At the r²SCAN level, Mo diffusion along the Σ13 (31-40)[0001] symmetric tilt grain boundary in hcp Ru (remark: this method missed its lab check) shows an energy of the substitutional Mo above the most stable state of Mo there of 0.00 eV, an energy of the pair of substitutional Mo and a vacancy on Ru sites above the most stable state of Mo there of 1.43 eV and an energy of the Mo interstitial or interstitialcy above the most stable state of Mo there of 1.97 eV.